At the MACE-MPA-0 (machine-learned potential) level, a (11-20)-oriented rhombohedral lanthanum gallate surface (#167) (thickness t = 8.3 Å) shows a surface formation energy of 0.95 J/m^2.
According to AM05, a (0 0 1)-oriented orthorhombic lead fluoride surface (thickness t = 15.7 Å) has a surface formation energy of 0.24 J/m^2.
At the MACE-MPA-0 (machine-learned potential) level, a (1 0 0)-oriented orthorhombic ordered Hf0.5Zr0.5Si2 surface (#51) (thickness t = 5.5 Å) shows a surface formation energy of 1.85 J/m^2.
According to PBE, a (0 0 1)-oriented rock-salt titanium nitride surface (#225) (thickness t = 17.0 Å) has a surface formation energy of 1.23 J/m^2.
According to optB88-vdW, the (11-20) surface of ZrSiC2 (P63mc) (6.6 Å film) (remark: doubtful: it includes the strain energy of another functional's geometry) has a surface formation energy of 1.50 J/m^2.
According to PBEsol, a (1 0 0)-oriented tetragonal zirconia surface (#137) (thickness t = 7.2 Å) has a surface formation energy of 1.11 J/m^2. Experimentally, ZrO2 (tetragonal, P42/nmc) has a mean surface energy of 0.9 J/m² (powder, nanostructure, surface enthalpy, nanocrystalline, area from XRD crystallite size, oxide melt solution calorimetry).
At the PBE level, a (11-20)-oriented trigonal ordered In0.5Al0.5N surface (#156) (thickness t = 9.9 Å) (remark: doubtful: it includes the strain energy of another functional's geometry) shows a surface formation energy of 1.35 J/m^2.
At the PBE level, a (10-10)-oriented rhombohedral nickel monoaluminide surface (#166) (thickness t = 5.5 Å) (remark: doubtful: it includes the strain energy of another functional's geometry) shows a surface formation energy of 1.82 J/m^2.
According to PBEsol, a (0 0 1)-oriented tetragonal TiAu2 surface (#139) (thickness t = 8.5 Å) has a surface formation energy of 1.93 J/m^2.
At the AM05 level, a (0 1 0)-oriented orthorhombic Fe2Co surface (#69) (thickness t = 9.9 Å) (remark: doubtful: it includes the strain energy of another functional's geometry) shows a surface formation energy of 3.00 J/m^2.
According to PBE, a (1 0 0)-oriented orthorhombic TiNbO4 surface (#65) (thickness t = 13.2 Å) (remark: doubtful: it includes the strain energy of another functional's geometry) has a surface formation energy of 0.48 J/m^2.
At the rigid-ion Morse (force field) level, a (1 0 0)-oriented monoclinic ordered Zr0.5Ti0.5O2 surface (#12) (thickness t = 12.1 Å) shows a surface formation energy of 1.27 J/m^2.
According to RPBE, a (0001)-oriented α-gadolinium surface (thickness t = 8.5 Å) (remark: doubtful: it includes the strain energy of another functional's geometry) has a surface formation energy of 0.77 J/m^2.
According to RPBE+D3, the (10-10) surface of hcp Cd (P63/mmc) (12.7 Å film) (remark: doubtful: it includes the strain energy of another functional's geometry) has a surface formation energy of 0.48 J/m^2. When Cd (phase not stated) is measured, the mean surface energy is 0.67 J/m² (573 K).
At the r²SCAN+rVV10 level, a (0 1 0)-oriented orthorhombic NbWSi4 surface (#65) (thickness t = 4.0 Å) (remark: doubtful: it includes the strain energy of another functional's geometry) shows a surface formation energy of 2.51 J/m^2.
According to PET-OMat-S+D3(BJ) (machine-learned potential), the (110) surface of zinc-blende GaSb (F-43m) (4.4 Å film) has a surface formation energy of 0.58 J/m^2.
According to PBEsol, a (0 0 1)-oriented B27-titanium monoboride surface (thickness t = 9.1 Å) has a surface formation energy of 3.40 J/m^2.
At the PBEsol level, the (010) surface of ZrTiSi2 (P21/m) (7.4 Å film) shows a surface formation energy of 2.07 J/m^2.
At the SevenNet-l3i5 (machine-learned potential) level, a (11-20)-oriented CuPt-type GaAs0.5Sb0.5 surface (thickness t = 8.5 Å) shows a surface formation energy of 0.44 J/m^2.
According to PBEsol, a (1 0 0)-oriented tetragonal YRu2Si2 surface (#139) (thickness t = 4.1 Å) has a surface formation energy of 2.42 J/m^2.
According to SevenNet-0 (machine-learned potential), a (1 0 0)-oriented orthorhombic ordered GaAs0.2Sb0.8 surface (#44) (thickness t = 4.3 Å) has a surface formation energy of 0.30 J/m^2.
At the RPBE level, a (1 1 0)-oriented zinc-blende cadmium telluride surface (thickness t = 20.6 Å) (remark: doubtful: it includes the strain energy of another functional's geometry) shows a surface formation energy of 0.11 J/m^2.
According to SevenNet-0 (machine-learned potential), a (10-10)-oriented rhombohedral Hf2CO surface (#166) (thickness t = 5.6 Å) has a surface formation energy of 2.07 J/m^2.
According to PBE, a (0 0 1)-oriented C49-titanium disilicide surface (thickness t = 8.9 Å) has a surface formation energy of 1.60 J/m^2.
At the PBEsol level, a (1 1 1)-oriented cubic iron surface (#225) (thickness t = 5.9 Å) (remark: doubtful) shows a surface formation energy of 3.07 J/m^2. Measurements on Fe (Im-3m) find a mean surface energy of 1.95 J/m² (in ultra high vacuum or helium).
According to PET-OMAD-S (machine-learned potential), the (010) surface of SnSi4C2Ge3 (Cm) (7.3 Å film) has a surface formation energy of 1.19 J/m^2.
At the PBEsol level, a (1 1 0)-oriented tetragonal Mg2CdZnO4 surface (#99) (thickness t = 11.0 Å) shows a surface formation energy of 0.62 J/m^2.
According to PET-OMat-S (machine-learned potential), a (0 1 0)-oriented orthorhombic Hg2ZnTe3 surface (#44) (thickness t = 13.8 Å) has a surface formation energy of 0.10 J/m^2.
According to PBE+D3, a (11-20)-oriented trigonal ordered Cd0.5Zn0.5S surface (#156) (thickness t = 3.9 Å) (remark: doubtful: it includes the strain energy of another functional's geometry) has a surface formation energy of 0.57 J/m^2.
At the Stillinger-Weber (force field) level, a (11-20)-oriented rhombohedral CdZnSSe surface (#160) (thickness t = 6.0 Å) shows a surface formation energy of 0.87 J/m^2.
According to PBEsol, a (1 0 0)-oriented orthorhombic ZrTiN surface (#65) (thickness t = 6.9 Å) has a surface formation energy of 2.17 J/m^2.
At the r2SCAN level, a (0001)-oriented β-germanium nitride surface (#176) (thickness t = 7.7 Å) (remark: doubtful: it includes the strain energy of another functional's geometry) shows a surface formation energy of 2.29 J/m^2.